{"compound": "ThIrSi", "space_group": "P63/mmc, No. 194", "method": "r2SCAN meta-GGA", "r2SCAN logarithmically averaged phonon energy ħω_log [meV]": 5.8, "clean-limit London penetration depth (r2SCAN) [nm]": 85, "ξ_clean (r²SCAN) [nm]": 9, "relative spread of the superconducting gap Δk across the Fermi surface in r2SCAN [%]": 50, "λ⟨ω²⟩ (r2SCAN) [meV²]": 260}